DFT results

Compound	Symmetry	System	Method	Result
ordered In₀.₆Al₀.₄P	R3m, rhombohedral	biaxially strained by -3% in the (112̄0) plane	optPBE-vdW	electron effective mass 0.41 mₑ
Nb3MoN4	P-6m2	+0.5% biaxial strain in the (0001) plane	rev-vdW-DF2	DOS within ~0.2 eV of EF 0.293 states/eV per atom; energy relative to the unstrained structure 1.124 meV/atom; average in-plane stress (tensile positive) 3.403 GPa